Simulation summary

When P on Be's site in wurtzite BeO [P63mc] (charge +1, no free-carrier scattering, 1e20 defects/cm³) is calculated with HSE06 (partly with r2SCAN force constants) + T-matrix and Boltzmann transport (remark: the same calculation in r2SCAN missed its lab check on dopants that give free carriers; the defect's scattering is probably a little low; from a small supercell, whose images affect the defect strongly), the mean phonon-defect scattering rate (3 THz) is 430 ns⁻¹, the mean phonon-defect scattering rate (4 THz) is 260 ns⁻¹, the mean phonon-defect scattering rate (6 THz) is 90 ns⁻¹, the mean phonon-defect scattering rate (8 THz) is 120 ns⁻¹, the mean phonon-defect scattering rate (12 THz) is 160 ns⁻¹ and the mean phonon-defect scattering rate (16 THz) is 190 ns⁻¹.
We ran HSE06 on r2SCAN geometries on an O atom (neighbours Zn at 2.05 Å (which has 5 O), In at 2.07 Å (5 O), In at 2.20 Å (5 O), In at 2.38 Å (6 O); 3.78 Å from the defect) at an O vacancy (charge 0; the missing O was bonded to 3 In and 1 Zn; nearest metals Zn at 1.8 Å, In at 1.8 Å, In at 2.5 Å, In at 2.7 Å and Zn at 3.8 Å) in amorphous indium zinc oxide with an atomic In:Zn ratio of 2:1 (remark: such values missed their lab check; a learned potential made the glass) and found that its quadrupole coupling C_Q of ¹⁷O is 4.60 MHz and its field-gradient asymmetry η is 0.52.